r2SCAN+rVV10 predicts that cerium tritelluride [#63] has a shortest interlayer contact of 4.31 Å.